DFT results

[r²SCAN+rVV10] Hg4TeSe3 (Pmm2): average volume per atom = 30 A^3/atom
[r²SCAN+rVV10] OsBi24Te23Se24 (No. 8): formation energy = -0.2 eV per atom
[r²SCAN+rVV10] CuAu-ordered InGaP2 (P-4m2): calculated bandgap energy = 1.4 eV [experiment: InGaP2 (phase not stated): band gap = 1.86 eV (lattice-matched to GaAs; varies with ordering)]
[RPA, on RPBE's structures] IrNb (No. 51), (100) slab, sites: 1: E_ads(H) from the RPA = -0.72 eV
[r²SCAN+U+rVV10] RbYMnWO6 (P21): calculated minimum direct band gap = 2.63 eV
[the study of a defect (r²SCAN, against HSE06's band edges)] β-CdP2 (P43212), interstitial Cu: ΔEf of the defect at midgap under optimal growth conditions for its formation = 1.40 eV, midgap interstitial formation energy E_form relative to the elemental phase = 1.35 eV
[r2SCAN] Co2MgDy2 (No. 71) (remark: 4f levels left out): calculated bandgap energy = 0.0 eV
[r2SCAN] ordered Mg0.5Cd0.5Te (No. 115): clamped-ion dielectric permittivity ε(∞) = 6.05
[r²SCAN+U+rVV10] Cu2VO7P (No. 9): formation energy = -1.8 eV per atom
[a hydrogen-like model (on r²SCAN+rVV10's band mass)] GeAs2Se4 (No. 166), K-on-Ge substitution (remark: a hydrogen-like estimate): acceptor ionisation energy (EA − EV) = 0.00 eV, deepest defect level measured from the nearest band edge = 0.00 eV
[r2SCAN] PdTi5 (No. 65): theoretical density = 5.76 g/cc, energy relative to competing phases = 48 meV atom⁻¹, atomization energy per atom = 4.77 eV per atom, total density of states (TDOS) at EF = 0.94 per eV per atom
[r2SCAN] PtNi6Sb (No. 225): net magnetic moment μ = 0.5 μ_B/atom
[the study of a defect (r²SCAN+rVV10, against HSE06's band edges)] ordered Cd0.2Zn0.8Te0.8Se0.2 (No. 44), W-on-Cd substitution: ΔEf of the defect at midgap under optimal growth conditions for its formation = 3.76 eV, mid-gap defect formation energy minimised over sites and allowed chemical potentials = 3.76 eV
[r²SCAN+rVV10] GaBiTe2 (No. 166): elongation ratio of the Wulff shape = 1, flatness of the equilibrium crystal shape = 1.16, relative area of the most exposed facet family in the Wulff construction = 24 %, weighted surface energy γ̄ (Wulff shape) = 0.405 J/m², nanoparticle formation energy (size 5 nm) = -0.114 eV per atom, equilibrium crystal shape (ECS) sphericity Ψ = 0.94
[r²SCAN (on a learned potential's structures, which DFT didn't relax again where its forces were small, with any size correction from that potential's own relaxations)] FeYBa2O5 (No. 14): lowest energy barrier for long-range migration of interstitial Cu = 0.998 eV
[r2SCAN] Rh2MgGe (No. 225): formation energy = -0.6 eV per atom
[r2SCAN] Y2CoAl8 (P4/mmm): theoretical density = 3.84 g/cc, energy relative to competing phases = 19 meV atom⁻¹, atomization energy per atom = 4.24 eV per atom, total density of states (TDOS) at EF = 0.29 per eV per atom
[r2SCAN] Fe5GeB2 (No. 140), Fe interstitial: interstitial iron binding energy = -2.17 eV, ΔV_rel(Fe_i) = 15.0 Å³, total magnetic moment of the cell with one extra Fe atom relative to the pristine cell = 1.93 Bohr magnetons
[r2SCAN] Tm2O2Se (No. 164): average volume per atom = 16 A^3/atom
[G₀W₀@r²SCAN] Cd2BaCl6 (No. 162): calculated G0W0 band gap = 6.57 eV
[r²SCAN+rVV10] Pt3CuAs8 (R-3), (0001) surface: surface energy σ = 1.5 J/m²
[r2SCAN] Ba4CN4 (No. 62): average volume per atom = 22 A^3/atom
[r2SCAN] CuTb3GeSe7 (No. 173), (10-10) slab (remark: on (10−10), next to Se and Tb): dissociation barrier of adsorbed H2 (r2SCAN) = 1.37 eV, energy barrier for dissociating gaseous H2 on the surface (r²SCAN) = 1.158 eV, transition-state energy ETS for dissociative adsorption of H2 (r²SCAN) = 1.16 eV
[r2SCAN] Pd5Pt5Al2 (C2/m): theoretical density = 14.62 g/cc, energy relative to competing phases = 27 meV atom⁻¹, atomization energy per atom = 5.14 eV per atom, total density of states (TDOS) at EF = 0.70 per eV per atom